{"formula": "LiCu2F5", "sg": "Cmcm", "xc": "r2SCAN+U", "principal EFG component Vzz at the Li site [×10²¹ V/m²]": 0.117, "electric field gradient asymmetry η at the lithium nucleus": 0.07, "size of the Li NMR quadrupolar coupling CQ [MHz]": 0.113, "position of the highest-frequency peak in the lithium NQR spectrum [MHz]": 0.056, "principal EFG component Vzz at the Cu site [×10²¹ V/m²]": -23.6, "electric field gradient asymmetry η at the copper nucleus": 0.58}
{"formula": "C32H36N8O2Tl2", "sg": "P-1", "xc": "r2SCAN+rVV10", "CBM effective mass [m0]": 9.30}
{"formula": "C3H7KN8O4", "sg": "P-1", "xc": "r2SCAN+rVV10 shifted to the HSE06 gap", "refractive index n at 7° from [100] (λ = 589 nm)": 1.48, "refractive index n at 31° from [010] (λ = 589 nm)": 1.76, "refractive index at 51° from [001] at a wavelength of 589 nm": 1.92}
{"formula": "Zr2AgIn", "sg": "P4/mmm", "xc": "r2SCAN meta-GGA", "shear modulus [GPa]": 39.1, "Young's modulus [GPa]": 105, "Poisson coefficient": 0.34, "calculated density [g/cc]": 8.08, "B [GPa]": 106, "universal elastic anisotropy index": 1.5}
{"formula": "Ca2Ag2Sn", "sg": "C2/c", "xc": "r2SCAN meta-GGA", "V/N [Å^3/atom]": 24.7}
{"formula": "Rb2AuGaH6", "sg": "Cm", "xc": "r2SCAN meta-GGA", "E_form [eV atom⁻¹]": -0.25}
{"formula": "CaPd2As2", "sg": "P4/nmm", "xc": "r2SCAN meta-GGA", "Ca 3d projected DOS at the Fermi level (states/eV per Ca atom)": 0.25, "Pd 4d projected DOS at the Fermi level (states/eV per Pd atom)": 0.32, "As 4s projected DOS at the Fermi level (states/eV per As atom)": 0.045, "As 4p projected DOS at the Fermi level (states/eV per As atom)": 0.43}
{"formula": "Cs2BaPb2Se4", "sg": "C2/m", "xc": "r2SCAN+rVV10", "electron effective mass for density of states calculations [m0]": 0.60, "300 K effective density of conduction-band states NC [cm^-3]": 1.2e+19, "splitting between the lowest and second-lowest conduction bands [eV]": 0.83, "valence-band hole effective mass [m0]": 1.2, "hole DOS effective mass [m0]": 2.2, "NV (300 K) [cm^-3]": 8.3e+19}
{"formula": "BaYBi", "sg": "I4/mmm", "xc": "r2SCAN+rVV10", "V/N [Å^3/atom]": 37.3}
{"formula": "WRhPd", "sg": "Cmcm", "xc": "r2SCAN meta-GGA", "shortest Rh–Rh bond length [angstrom]": 2.70, "first-neighbor distance r(W–Rh) [angstrom]": 2.70, "shortest Pd–Pd bond length [angstrom]": 2.72}
{"formula": "Ca2Cu3ZnGa4", "sg": "P-4m2", "xc": "r2SCAN meta-GGA", "average Bader volume of Ca [Å³]": 13.9, "average Bader volume of Cu [Å³]": 18.0, "average Bader volume of Zn [Å³]": 17.3, "average Bader volume of Ga [Å³]": 19.4}
{"formula": "Rh3Al", "sg": "P63/mmc", "xc": "r2SCAN meta-GGA", "E_form [eV atom⁻¹]": -0.50}
{"formula": "IrPdP", "sg": "P4/nmm", "xc": "r2SCAN meta-GGA", "reflectance trough wavelength [nm]": 520, "reflectance R(λ_dip) [%]": 45}
{"formula": "Sr3CaRh", "sg": "Ima2", "xc": "r2SCAN meta-GGA", "R(450 nm) [%]": 49, "R(550 nm) [%]": 47, "R(633 nm) [%]": 53, "R(650 nm) [%]": 54}
{"formula": "LiInCr4S8", "sg": "F-43m", "xc": "r2SCAN meta-GGA", "magnetization M [μ_B/atom]": 0.86}
{"formula": "C10H16BrCuN4S2", "sg": "C2/c", "xc": "r2SCAN meta-GGA", "r2SCAN-calculated gap in the absence of spin-orbit effects [eV]": 3.13}
{"formula": "HfNi12Al3", "sg": "P4/mmm", "xc": "r2SCAN meta-GGA", "first-neighbor distance r(Ni–Al) [angstrom]": 2.48, "shortest Ni–Ni bond length [angstrom]": 2.48, "first-neighbor distance r(Hf–Ni) [angstrom]": 2.54}
{"formula": "Cu3GeSe4", "sg": "I-42m", "xc": "r2SCAN meta-GGA", "Fermi-level density of states [per eV per atom]": 0.52}
{"formula": "WFe4Rh", "sg": "F-43m", "xc": "r2SCAN meta-GGA", "local magnetic moment on W [μ_B]": -0.79, "local magnetic moment on Fe [μ_B]": 2.51, "local magnetic moment on Rh [μ_B]": 0.47}
{"formula": "SrPbCdO4", "sg": "P2/m", "xc": "r2SCAN meta-GGA", "E_form [eV atom⁻¹]": -1.72}
{"formula": "InIrF6", "sg": "C2/m", "xc": "r2SCAN+rVV10 shifted to the HSE06 gap", "photon energy hν at the 1 per micron onset of direct absorption [eV]": 3.90, "computed absorption onset relative to the band gap [eV]": 0.35, "photon energy hν at the 10 per micron onset of direct absorption [eV]": 4.27, "absorption coefficient at 589 nm from direct transitions [per μm]": 0.00, "limiting efficiency of a 0.5-micrometre-thick solar cell based on the direct absorption spectrum [%]": 0.2}
{"formula": "La2Ni3As4", "sg": "P-4m2", "xc": "r2SCAN meta-GGA", "number of 5d electrons per lanthanum atom in filled states": 2.2, "number of 4f electrons per lanthanum atom in filled states": 0.2, "EF-referenced center of mass of the occupied La 4f partial DOS [eV]": -1.91, "number of 3d electrons per nickel atom in filled states": 8.9, "EF-referenced center of mass of the occupied Ni 3d partial DOS [eV]": -2.02, "number of 4s electrons per arsenic atom in filled states": 1.6}
{"formula": "Mg30NiAlO32", "sg": "P4/mmm", "xc": "r2SCAN+U", "V/N [Å^3/atom]": 9.3}
{"formula": "Nb3SnB2", "sg": "P63/mmc", "xc": "r2SCAN meta-GGA", "number of 2p electrons per boron atom in filled states": 2.4, "EF-referenced center of mass of the occupied B 2p partial DOS [eV]": -2.96}
{"formula": "MgNpCl6", "sg": "R-3", "xc": "r2SCAN+rVV10 shifted to the HSE06 gap", "ordinary refractive index at 589 nm": 1.88, "RI at 589 nm (along c)": 1.89}
{"formula": "La2WO6", "sg": "P21/c", "xc": "r2SCAN meta-GGA", "principal EFG component Vzz at the La site [×10²¹ V/m²]": -13.2, "electric field gradient asymmetry η at the lanthanum nucleus": 0.61, "size of the La NMR quadrupolar coupling CQ [MHz]": 65.8, "position of the highest-frequency peak in the lanthanum NQR spectrum [MHz]": 13.6, "principal EFG component Vzz at the W site [×10²¹ V/m²]": -6.85, "electric field gradient asymmetry η at the tungsten nucleus": 0.15}
{"formula": "La2Ni3Ga6", "sg": "P-62m", "xc": "r2SCAN meta-GGA", "imaginary part of the dielectric constant due to interband transitions at 0.5 eV": 115, "imaginary part of the dielectric constant due to interband transitions at 0.75 eV": 82, "imaginary part of the dielectric constant due to interband transitions at 1 eV": 42, "imaginary part of the dielectric constant due to interband transitions at 1.25 eV": 27, "imaginary part of the dielectric constant due to interband transitions at 1.5 eV": 19, "imaginary part of the dielectric constant due to interband transitions at 2 eV": 10}
{"formula": "C15H13ClN2O3", "sg": "P-1", "xc": "r2SCAN+rVV10", "first-neighbor distance r(H–O) [angstrom]": 1.01, "first-neighbor distance r(H–N) [angstrom]": 1.03, "first-neighbor distance r(C–H) [angstrom]": 1.08, "first-neighbor distance r(C–O) [angstrom]": 1.23, "first-neighbor distance r(C–N) [angstrom]": 1.29, "shortest C–C bond length [angstrom]": 1.38}
{"formula": "Zr2Pd2Cu2InAl", "sg": "P-4m2", "xc": "r2SCAN meta-GGA", "R(450 nm) [%]": 39, "R(550 nm) [%]": 39, "R(633 nm) [%]": 47, "R(650 nm) [%]": 49}
{"formula": "ZnMnCl4", "sg": "P2/m", "xc": "r2SCAN+U+rVV10", "E_form [eV atom⁻¹]": -1.48}
{"formula": "Li2TlBiBr6", "sg": "R-3", "xc": "r2SCAN shifted to the HSE06 gap + SOC", "computed absorption onset relative to the band gap [eV]": 0.05, "photon energy hν at the 10 per micron onset of direct absorption [eV]": 3.04, "absorption coefficient at 589 nm from direct transitions [per μm]": 0.00, "limiting efficiency of a 0.5-micrometre-thick solar cell based on the direct absorption spectrum [%]": 12.3}
{"formula": "MoI3", "sg": "P63/mcm", "xc": "r2SCAN+U+rVV10", "first-neighbor distance r(Mo–I) [angstrom]": 2.83}